Calculated properties

rMS-RPBEl predicts that a neutral native O interstitial (O_i) in PtHfSr2O6 in C2/m (30-atom cell, from the pure elements) (remark: doubtful: it includes the strain energy of another functional's geometry) has a ΔEf of 1.96 eV.
PET-OMat-S (machine-learned potential) gives Zn on the Ag site (Zn_Ag) in AgCo3 in P-6m2 (1 in 9) a substitutional energy of -0.99 eV.
AM05 predicts that Cd on the Mg site (Cd_Mg) in Au2MgCaBa in I-4m2 (1 in 5) (remark: doubtful: it includes the strain energy of another functional's geometry) has a substitutional energy of -0.11 eV.
revPBE0 predicts that a neutral O vacancy (site 3 of 3) in Mg5ZnO6 in P-3m1 (48-atom cell) has a computed width of the largest electronic gap close to EF of 3.929 eV and a computed HOMO-LUMO gap of 3.929 eV.
PBEsol predicts that a neutral Zn vacancy (V_Zn) (site 3 of 4) in Zn8IrMg3 in Cm (36-atom cell) (remark: doubtful: a label or description may not fit the structure that was computed) has an average DOS within approximately ±0.4 eV of the Fermi level of 0.251 states/eV per atom.
LDA gives neutral Ge on the Si site (Ge_Si) (next to 2 Ge and 2 Si) in SnGeSi4 in I-4m2 (30-atom cell, from the pure elements) (remark: doubtful: it includes the strain energy of another functional's geometry) a ΔEf of -0.07 eV.
r²SCAN+rVV10 gives ZnMnCr2F8 in C2/m (remark: not the ground state) a maximum spin magnetic moment on a single atom of 4.386 μ_B.
r²SCAN+rVV10 predicts that NiRb2Cl5 in I4mm has a computed electronic band gap of 0.73 eV.
HSE06 gives a (101) slab of HfO2 (hafnia) in P4_2/nmc (14.6 Å film) a mean NN distance of 2.065 Å, a film thickness t from the outermost nuclear positions of 13.35 Å and a shortest interatomic distance d_min of 2.038 Å.
PET-OMat-S (machine-learned potential) gives Fe2RhAu in I4/mmm an E_f of 0.03 eV/atom.
PBEsol gives Ni2BaP3 in P2_1/c an atomic volume of 19.2 Å³ per atom.
PBEsol gives PtI3 in P321 a cell length a of 6.870 Å, a lattice parameter c of 9.689 Å, a density ρ of 7.242 g/cm^3, a mean NN distance of 2.707 Å and an avg. distance from Pt to its 6 NNs of 2.729 Å. When PtI3 (phase not stated) is measured, the density is 7.414 g/cm³ (298 K).